Simulation summary

Task: estimate the the RPA on a reaction (on r²SCAN's orbitals, with some energies from r²SCAN) result for H₂Hf₃N₄ (R3̄m) (reaction: release_H2) (remark: from its rivals).
Answer: ΔE_RPA for H₂ evolution -0.10 eV per molecule